Computed values

Task: estimate the PET-OMat-S (machine-learned potential) result for Mg<sub>2</sub>PbCu<sub>2</sub>In<sub>2</sub> (space group #12) (remark: doubtful: the cell and its end members may not have kept one structure).
Answer: energy of mixing from Mg3Cu2In2 and Pb3Cu2In2 in the Cmmm structure -14.98 meV/atom